formula	case	theory	remark	result
isolated system of one neutral sulfur atom and one neutral cesium atom	lowest electronic state found, relative to the separate atoms	scalar-relativistic Hartree-Fock	not checked against measurements	interatomic potential at 2 Å 3.792 eV; interatomic potential at 2.2 Å 1.116 eV; interatomic potential at 2.4 Å -0.381 eV
an isolated pair of neutral Tc atoms	lowest electronic state found, relative to the separate atoms	scalar-relativistic CCSD(T)	not checked against measurements	interatomic potential at 0.45 Å 3685.1 eV; interatomic potential at 0.5 Å 2670.4 eV; interatomic potential at 0.6 Å 1514.8 eV; interatomic potential at 0.7 Å 898.5 eV; interatomic potential at 0.8 Å 526.7 eV; interatomic potential at 0.9 Å 305.8 eV
isolated system of two neutral rhodium atoms	lowest electronic state found, relative to the separate atoms	scalar-relativistic MP2	not checked against measurements; less sure, as one determinant describes the pair poorly	interatomic potential at 0.7 Å 960.8 eV
an isolated pair of neutral He and Si atoms	lowest electronic state found, relative to the separate atoms	scalar-relativistic CCSD(T)	not checked against measurements	interatomic potential at 0.05 Å 5836.2 eV; interatomic potential at 0.07 Å 3752.3 eV; interatomic potential at 0.1 Å 2258.2 eV; interatomic potential at 0.125 Å 1595.8 eV; interatomic potential at 0.15 Å 1178.0 eV; interatomic potential at 0.2 Å 705.7 eV
an isolated pair of neutral Ga and Au atoms	lowest electronic state found, relative to the separate atoms	scalar-relativistic PBE0	not checked against measurements	interatomic potential at 1.4 Å 29.58 eV; interatomic potential at 1.5 Å 17.54 eV; interatomic potential at 1.6 Å 9.792 eV; interatomic potential at 1.8 Å 1.615 eV; interatomic potential at 2 Å -1.658 eV; interatomic potential at 2.2 Å -2.822 eV
isolated system of one neutral arsenic atom and one neutral silver atom	lowest electronic state found, relative to the separate atoms	scalar-relativistic MP2	not checked against measurements	interatomic potential at 0.8 Å 448.8 eV; interatomic potential at 0.9 Å 281.8 eV; interatomic potential at 1 Å 174.4 eV; interatomic potential at 1.1 Å 107.5 eV; interatomic potential at 1.2 Å 66.38 eV; interatomic potential at 1.3 Å 41.14 eV
isolated system of one neutral calcium atom and one neutral tellurium atom	lowest electronic state found, relative to the separate atoms	scalar-relativistic LDA	not checked against measurements	interatomic potential at 1.2 Å 81.07 eV; interatomic potential at 1.3 Å 54.79 eV; interatomic potential at 1.4 Å 36.81 eV; interatomic potential at 1.5 Å 24.83 eV; interatomic potential at 1.6 Å 16.63 eV; interatomic potential at 1.8 Å 6.221 eV
isolated system of one neutral magnesium atom and one neutral antimony atom	lowest electronic state found, relative to the separate atoms	scalar-relativistic LDA	not checked against measurements	interatomic potential at 2 Å 1.244 eV; interatomic potential at 2.2 Å -0.247 eV; interatomic potential at 2.4 Å -0.826 eV; interatomic potential at 2.6 Å -0.915 eV
isolated system of one neutral beryllium atom and one neutral sodium atom	lowest electronic state found, relative to the separate atoms	scalar-relativistic CCSD(T)	not checked against measurements	interatomic potential at 0.6 Å 92.01 eV; interatomic potential at 0.7 Å 54.98 eV; interatomic potential at 0.8 Å 34.35 eV; interatomic potential at 0.9 Å 22.65 eV; interatomic potential at 1 Å 15.80 eV; interatomic potential at 1.1 Å 11.62 eV
isolated system of one neutral helium atom and one neutral manganese atom	lowest electronic state found, relative to the separate atoms	scalar-relativistic PBE0	not checked against measurements	interatomic potential at 0.6 Å 73.13 eV; interatomic potential at 0.7 Å 45.64 eV; interatomic potential at 0.8 Å 29.10 eV; interatomic potential at 0.9 Å 18.72 eV; interatomic potential at 1 Å 12.27 eV; interatomic potential at 1.1 Å 8.325 eV
isolated system of one neutral neon atom and one neutral xenon atom	lowest electronic state found, relative to the separate atoms	scalar-relativistic ωB97M-V	the same calculation in r2SCAN missed its lab check on noble gases' repulsion below 80 eV	interatomic potential at 0.2 Å 9626.7 eV; interatomic potential at 0.25 Å 5935.0 eV; interatomic potential at 0.3 Å 3941.2 eV; interatomic potential at 0.35 Å 2753.7 eV; interatomic potential at 0.4 Å 1964.7 eV; interatomic potential at 0.45 Å 1422.2 eV
isolated system of one neutral fluorine atom and one neutral niobium atom	lowest electronic state found, relative to the separate atoms	scalar-relativistic CCSD(T)	not checked against measurements	interatomic potential at 0.3 Å 2896.6 eV; interatomic potential at 0.35 Å 1967.5 eV; interatomic potential at 0.4 Å 1388.4 eV; interatomic potential at 0.45 Å 1012.3 eV; interatomic potential at 0.5 Å 754.7 eV; interatomic potential at 0.6 Å 424.6 eV